B2 TiRu (Pm-3m) by r²SCAN+rVV10 -> D(E) averaged from about 0.2 eV below to about 0.2 eV above EF 0.231 states/eV per atom, average vF 7.029 10⁵ m/s, Voigt–Reuss–Hill shear modulus 123.0 GPa, modulus of elasticity (Hill average) 315.0 GPa, C11 472.5 GPa, C12 122.9 GPa
NiAs-type titanium monoantimonide, +3% uniaxial deformation along [0001] by LDA -> D(E) averaged from about 0.2 eV below to about 0.2 eV above EF 0.980 states/eV per atom, average vF 2.480 10⁵ m/s, E(ε) − E(0) 4.542 meV/atom, uniaxial normal stress (compression negative) 1.904 GPa
monoclinic Ti₃HfSi₄ (Pm), biaxial ε∥ = -1%, (001) plane by r2SCAN -> D(E) averaged from about 0.2 eV below to about 0.2 eV above EF 0.258 states/eV per atom
Ru3Co (P-6m2), +2% biaxial strain in the (0001) plane by PBEsol (remark: doubtful) -> D(E) averaged from about 0.2 eV below to about 0.2 eV above EF 1.255 states/eV per atom, average vF 3.445 10⁵ m/s, E(ε) − E(0) 21.25 meV/atom, average in-plane stress (σxx + σyy)/2 (tensile > 0) 12.86 GPa
Pt2Mo-type Ni₂V, biaxial ε∥ = -1.5%, (010) plane by PBE -> D(E) averaged from about 0.2 eV below to about 0.2 eV above EF 0.822 states/eV per atom, average vF 3.696 10⁵ m/s
tetragonal Ti₂YLaO₆ (P4/mmm) by r2SCAN -> D(E) averaged from about 0.2 eV below to about 0.2 eV above EF 0.393 states/eV per atom
CrMoN2 (P-3m1), +3% biaxial strain in the (0001) plane by PBE (remark: doubtful) -> D(E) averaged from about 0.2 eV below to about 0.2 eV above EF 0.732 states/eV per atom, average vF 3.975 10⁵ m/s, E(ε) − E(0) 30.97 meV/atom, average in-plane stress (σxx + σyy)/2 (tensile > 0) 17.22 GPa
rhombohedral Ru₃Mo₂ (R-3m) by r2SCAN -> D(E) averaged from about 0.2 eV below to about 0.2 eV above EF 1.186 states/eV per atom
B2 PdMg, +3% uniaxial deformation along [001] by LDA -> D(E) averaged from about 0.2 eV below to about 0.2 eV above EF 0.382 states/eV per atom, average vF 6.325 10⁵ m/s, uniaxial normal stress (compression negative) -1.784 GPa
trigonal MnCrSe₂ (P-3m1), at 10 GPa by LDA (remark: not the ground state) -> D(E) averaged from about 0.2 eV below to about 0.2 eV above EF 0.762 states/eV per atom, spin polarization P close to the Fermi level -13.10 %, maximum atom-resolved spin moment 3.460 Bohr magnetons
monoclinic Ti₄CN₃ (C2/m), +0.8% uniaxial deformation along [100] by LAK -> D(E) averaged from about 0.2 eV below to about 0.2 eV above EF 0.349 states/eV per atom
tetragonal ScMg₂PO₂ (I4/mmm) by PBEsol -> D(E) averaged from about 0.2 eV below to about 0.2 eV above EF 0.018 states/eV per atom
tetragonal Ta₄PBr (P4mm) by LDA -> D(E) averaged from about 0.2 eV below to about 0.2 eV above EF 0.649 states/eV per atom
cubic GaBi (gallium bismuthide) (F-43m), in the GaSb lattice by rSCAN (remark: doubtful) -> D(E) averaged from about 0.2 eV below to about 0.2 eV above EF 0.026 states/eV per atom
cubic GaNi₂Ru (Fm-3m) by PBE -> D(E) averaged from about 0.2 eV below to about 0.2 eV above EF 1.438 states/eV per atom, average vF 1.624 10⁵ m/s, spin polarization P close to the Fermi level -44.97 %, maximum atom-resolved spin moment 0.721 Bohr magnetons
MoFe2B4 (Immm), -0.5% uniaxial strain along [010] by LDA -> D(E) averaged from about 0.2 eV below to about 0.2 eV above EF 0.595 states/eV per atom, spin polarization P close to the Fermi level -56.27 %, maximum atom-resolved spin moment 0.649 Bohr magnetons
hexagonal TiZr₂N (P6₃/mmc) by PBE -> D(E) averaged from about 0.2 eV below to about 0.2 eV above EF 0.889 states/eV per atom
rhombohedral Ga₂In₃Sb₅ (R3m), biaxial ε∥ = -2%, (0001) plane by LDA -> D(E) averaged from about 0.2 eV below to about 0.2 eV above EF 0.030 states/eV per atom, E(ε) − E(0) 8.193 meV/atom, average in-plane stress (σxx + σyy)/2 (tensile > 0) -2.179 GPa
tetragonal NiFeB₂ (I-4m2) by PBE -> D(E) averaged from about 0.2 eV below to about 0.2 eV above EF 0.595 states/eV per atom, spin polarization P close to the Fermi level -36.63 %, maximum atom-resolved spin moment 1.155 Bohr magnetons
tetragonal ZrTiN₂ (P4/mmm), at 8 GPa by PBE -> D(E) averaged from about 0.2 eV below to about 0.2 eV above EF 0.408 states/eV per atom, average vF 7.429 10⁵ m/s
tetragonal ZnMn₆GeC₂ (P4/mmm) by PBE -> D(E) averaged from about 0.2 eV below to about 0.2 eV above EF 0.747 states/eV per atom, spin polarization P close to the Fermi level -41.96 %, maximum atom-resolved spin moment 2.063 Bohr magnetons
tetragonal CuO (cupric oxide) (P4₂/mmc) by AM05 -> D(E) averaged from about 0.2 eV below to about 0.2 eV above EF 0.556 states/eV per atom, average vF 2.971 10⁵ m/s
Hf2ZrTiSi4 (Pm) by PBE -> D(E) averaged from about 0.2 eV below to about 0.2 eV above EF 0.273 states/eV per atom
tetragonal Fe₄Mn (I4/mmm) by PBEsol (remark: doubtful) -> D(E) averaged from about 0.2 eV below to about 0.2 eV above EF 0.963 states/eV per atom, spin polarization P close to the Fermi level 8.48 %, maximum atom-resolved spin moment 2.363 Bohr magnetons